DFT results

## monoclinic Cu4Ti3O8 (P2/m), (12-1) facet
r2SCAN meta-GGA results
IP: 5.42 eV

## PbSnSe2 (R-3m), (10-14) surface
r2SCAN+rVV10 results
IP: 4.23 eV

## monoclinic Ag2TaSbO6 (C2/c), (100) facet
r2SCAN meta-GGA results
IP: 5.78 eV

## tetragonal RbLu(NO3)4 (P-42_1c), (001) facet
r2SCAN meta-GGA results
IP: 8.30 eV

## monoclinic Pb2TiTcO6 (C2/m), (101) facet
r2SCAN meta-GGA results
IP: 4.10 eV

## tetragonal Ba3Mn2Cu4As2Te4 (I4/mmm), (109) facet
r2SCAN+rVV10 results
IP: 3.58 eV

## CsKCu4F12 (I-4m2), (100) surface
r2SCAN meta-GGA results
IP: 7.16 eV

## hexagonal Li9La2As5 (P6_3mc), (11-20) facet
r2SCAN meta-GGA results
IP: 3.81 eV

## orthorhombic GaTi4SbO12 (Immm), (100) facet
r2SCAN meta-GGA results
IP: 7.77 eV

## rhombohedral Ba2SbI (R-3m), (0001) facet
r2SCAN meta-GGA results
IP: 4.28 eV

## NaSrAs (P4/nmm), (001) surface
r2SCAN meta-GGA results
IP: 2.41 eV

## orthorhombic ordered Sr0.375Ca0.625MnO3 (Pmc2_1), (010) facet
r2SCAN meta-GGA results
IP: 6.08 eV